Computed values

According to DFT (r2SCAN), CsMnN2 (Fd-3m) has a density of 5.47 g/cm³, an energy above competing phases of 71 meV/atom, a cohesive energy of 3.70 eV/atom and a states at Fermi level of 0.44 per eV per atom.
At the DFT (r2SCAN) level, trigonal ordered Ba₀.₅Sr₀.₅PtO₃ (P31m, no. 157) shows a density of 7.97 g/cm³, an energy above competing phases of 20 meV/atom and a cohesive energy of 4.93 eV/atom.
According to DFT (r2SCAN), rhombohedral Al₂N₃Sn₂Ti₆ (R3̄m, no. 166) has a density of 5.49 g/cm³, a cohesive energy of 5.42 eV/atom and a states at Fermi level of 0.515 per eV per atom.
According to DFT (r2SCAN), triclinic BiHf₇O₁₆ (P1, no. 1) has a density of 10.36 g/cm³, an energy above competing phases of 53 meV/atom and a cohesive energy of 7.26 eV/atom.
According to DFT (r2SCAN), monoclinic RhSe₅Y₆ (C2/m, no. 12) has a density of 5.85 g/cm³, an energy above competing phases of -34 meV/atom, a cohesive energy of 5.42 eV/atom and a states at Fermi level of 0.57 per eV per atom.
According to r2SCAN+rVV10, monoclinic O₈ReVZr (P2₁, no. 4) has a density of 5.55 g/cm³, an energy above competing phases of 78 meV/atom and a cohesive energy of 6.22 eV/atom.
At the r2SCAN0 level, Ba7Ca16BeBr48 (P31m) shows a density of 3.43 g/cm³ and an energy above competing phases of 41 meV/atom.
According to DFT (r2SCAN), rhombohedral ordered Zr₀.₇₅Ti₀.₂₅C (R3̄m, no. 166) has a density of 6.21 g/cm³, an energy above competing phases of 47 meV/atom, a cohesive energy of 7.48 eV/atom and a states at Fermi level of 0.14 per eV per atom.